Computed values

| compound | space group | theory | formation energy [eV per atom] |
|---|---|---|---|
| Nb6IrRh | Pm-3 | PET-OMAD-S (machine-learned potential) | -0.34 |